* WC [P-6m2, No. 187], Sᵢ, S takes a site of C and pushes that atom out, under 1 bar each of H2S and H2, if no compound forms: RPBE on rescaled r2SCAN geometries (remark: not checked against measurements) log10 of the solubility in S atoms per host atom (100 °C) -86.4, log10 of the solubility in S atoms per host atom (400 °C) -49.0, log10 of the solubility in S atoms per host atom (800 °C) -31.6
* Pt [Fm-3m, No. 225], Sᵢ, under 1 bar each of H2S and H2, if no compound forms: DFT-r2SCAN (remark: not checked against measurements; run without spin, though r2SCAN would give the crystal moments; the small cell strains the interstitial, raising its energy) log10 of the solubility in S atoms per host atom (100 °C) -38.4, log10 of the solubility in S atoms per host atom (400 °C) -22.5, log10 of the solubility in S atoms per host atom (800 °C) -15.0
* Mo₃Si [Pm-3n, No. 223], Sᵢ, under 1 bar each of H2S and H2, if no compound forms: PBEsol on rescaled r2SCAN geometries (remark: not checked against measurements) log10 of the solubility in S atoms per host atom (100 °C) -76.9, log10 of the solubility in S atoms per host atom (400 °C) -43.5, log10 of the solubility in S atoms per host atom (800 °C) -27.9